Computed values

Task: estimate the hybrid DFT (HSE06) result for GdRbO2 in #166.
Answer: highest spin magnetic moment among all atomic sites 6.943 μB

Task: estimate the DFT (r2SCAN) result for BaY2S2Se2 in #66 (at the lattice parameters of BaIn2S2Se2).
Answer: lowest optical phonon frequency at Γ (imaginary shown as negative) -55.21 cm⁻¹, average electronic part of the relative permittivity 5.053 and static refractive index n(0) averaged over directions 2.248

Q: What does DFT (PBEsol) give for CaMg3C4N8 in #166?
A: The ε(0) is 8.6.

Task: estimate the DFT (LDA) result for MnPb2 in #140 (shear strain of +4.5% between the [110] and [001] directions).
Answer: N(E) within ~0.2 eV of EF 0.764 states/eV per atom and highest spin magnetic moment among all atomic sites 3.539 μB

Q: What does Hartree-Fock give for Rb2MnGeS4 in #121?
A: The highest spin magnetic moment among all atomic sites is 4.811 μB.

Q: What does DFT (PBEsol) give for ordered In0.25Ga0.75N in #160 (remark: without LO-TO splitting)?
A: The top zone-centre optical mode is 709 cm⁻¹.

Task: estimate the vdW-DF2 result for Rb2Ra2O3 in #12.
Answer: formation energy -2.06 eV per atom

Q: What does TM give for BaWAs3 in C2/m (at 1.5 GPa)?
A: The N(E) within ~0.2 eV of EF is 0.372 states/eV per atom.